First-principles data

aqueous Sn-O scission with F⁻ as the etching species (Sn(OH)F2-OSn(OH)3 cluster for SnO2), 3 further explicit waters, etchant at 1 mol/L, a path on which the metal first binds the new group by LC-ωPBE-D3(BJ)/SMD//B3LYP-D4 (remark: this method missed its lab check; the change with temperature is unreliable; the metal has fewer neighbors than in many solids, so may react far more easily than its film; the metal may hold too few waters; ωB97M-V's barriers on metals are below measured ones; forms with a further bridge, which can be much lower, were left out) -> per-bond log10 TST rate (rate in s⁻¹) for 1 M etchant at T = 80 °C 2.3
wet-chemical scission of the organosilicate low-k model compound Si(CH3)(OH)2–OSi(OH)3 at its Si–O bond by HF combined with HCl in aqueous medium, 3 further explicit waters, etchant at 1 mol/L, its parts already together, associative path by PBE0-D3(BJ)/SMD//B3LYP-D4 (remark: this method missed its lab check; the change with temperature is unreliable) -> log10(k_Eyring/s⁻¹) per bond at 80 °C with 1 mol/L pre-associated etchant 4.3